Simulation summary

| Compound | System | Method | Remark | Energy of the heaped or upright form less the flat-lying form [eV] |
|---|---|---|---|---|
| supported Rh_5 cluster on bare RuO₂(110) | without surface reaction | r²SCAN+rVV10 | this method missed its lab check; the slab's magnetism may be an artefact | -1.07 |
| a 6-atom Ta cluster on bare α-Al2O3(0001) | unreacted with the surface | DFT-PBEsol | the same calculation in r2SCAN+rVV10 missed its lab check; the flat form isn't level | 0.01 |
| tantalum cluster containing 4 atoms, supported on tungsten(110) | without surface reaction | DFT-PBEsol | the same calculation in r2SCAN+rVV10 missed its lab check | 2.92 |
| Mo_4 on clean α-MoO₃(010) | without surface reaction | HSE06+D3(BJ)//r²SCAN+rVV10 | the same calculation in r2SCAN+rVV10 missed its lab check; an atom lies within the surface; a larger cell may hold a lower, longer shape; the program warned about an electronic state; the flat form isn't level | -1.10 |
| W_6 on clean Ti-terminated TiN(111) | without surface reaction | DFT-PBEsol | the same calculation in r2SCAN+rVV10 missed its lab check; a larger cell may hold a lower, longer shape; the slab's magnetism may be an artefact | 0.89 |
| 3-atom molybdenum nucleus on the surface of monolayer WSe₂ | without surface reaction | DFT-PBEsol | the same calculation in r2SCAN+rVV10 missed its lab check; the flat form isn't level | -0.08 |
| 5-atom Cu nucleus on a substrate-free MoS₂ monolayer with one S vacancy for every 16 top S sites | without surface reaction | DFT-PBEsol | the same calculation in r2SCAN+rVV10 missed its lab check; the flat form isn't level | -0.83 |
| adsorbed copper cluster of 5 atoms on clean monoclinic HfO₂(1̄11) | without surface reaction | rev-vdW-DF2 | the same calculation in r2SCAN+rVV10 missed its lab check | 0.41 |
| a 4-atom W cluster on θ-TaN(0001), with a full layer of NH in the places of the next N | unreacted with the surface | r²SCAN+rVV10 | this method missed its lab check; rests on an intact structure that is metastable against reacting with the surface; the program warned about an electronic state; the slab's magnetism may be an artefact; an idealized termination; the flat form isn't level | -3.34 |
| 2-atom iridium nucleus on the surface of monolayer MoSe₂ | without surface reaction | rev-vdW-DF2 | the same calculation in r2SCAN+rVV10 missed its lab check; rests on an intact structure that is metastable against reacting with the surface; the flat form isn't level | -0.05 |
| cluster of 6 copper atoms on the (100) face of silicon (2×1 reconstruction), with one NH₂ and one H coadsorbed on every dimer and all NH₂ lined up on one side of the row | without surface reaction | HSE06+D3(BJ)//r²SCAN+rVV10 | the same calculation in r2SCAN+rVV10 missed its lab check; an atom lies within the surface; a larger cell may hold a lower, longer shape; rests on an intact structure that is metastable against reacting with the surface; the flat form isn't level | -0.49 |
| a 6-atom Cu cluster on bare MgO(100) | unreacted with the surface | DFT-PBEsol | the same calculation in r2SCAN+rVV10 missed its lab check; the flat form isn't level | -0.66 |
| iridium cluster containing 2 atoms, supported on molybdenum(110) | without surface reaction | r²SCAN+rVV10 | this method missed its lab check | 4.28 |
| a 4-atom Ta cluster on bare TaC(100) | unreacted with the surface | RPBE | the same calculation in r2SCAN+rVV10 missed its lab check | 2.77 |
| supported Ir_2 cluster on bare AlN(101̄0) | without surface reaction | r²SCAN+rVV10 | this method missed its lab check | 1.63 |
| Ru_2 supported on α-cristobalite SiO₂(101) at a surface NH₂ coverage of 4.9 nm⁻² | without surface reaction | HSE06+D3(BJ)//r²SCAN+rVV10 | the same calculation in r2SCAN+rVV10 missed its lab check; the surface is metastable, as it has a lower form | 0.26 |
| cobalt cluster containing 6 atoms, supported on aluminum(111) | without surface reaction | r²SCAN+rVV10 | this method missed its lab check; a larger cell may hold a lower, longer shape; rests on an intact structure that is metastable against reacting with the surface | 0.48 |
| a 5-atom Pt cluster on Cu(111) | unreacted with the surface | r²SCAN+rVV10 | this method missed its lab check; a larger cell may hold a lower, longer shape | 1.27 |
| 2-atom Rh nanocluster on ML h-BN | without surface reaction | DFT-PBEsol | the same calculation in r2SCAN+rVV10 missed its lab check | 0.68 |
| Ir_5 adsorbed on pristine rutile TiO₂(110) | without surface reaction | rev-vdW-DF2 | the same calculation in r2SCAN+rVV10 missed its lab check; depends on the slab's thickness | -1.17 |
| a 2-atom Pt cluster on Ag(111) | unreacted with the surface | r²SCAN+rVV10 | this method missed its lab check | 2.19 |
| supported Cu_4 cluster on bare TiC(100) | without surface reaction | DFT-PBEsol | the same calculation in r2SCAN+rVV10 missed its lab check | 0.54 |
| cluster of 6 Ru atoms on the clean β-Si₃N₄(0001) surface | without surface reaction | DFT-PBEsol | the same calculation in r2SCAN+rVV10 missed its lab check; the surface is metastable, as it has a lower form | 0.81 |
| graphene with an adsorbed Rh_4 cluster | without surface reaction | rev-vdW-DF2 | the same calculation in r2SCAN+rVV10 missed its lab check | -0.75 |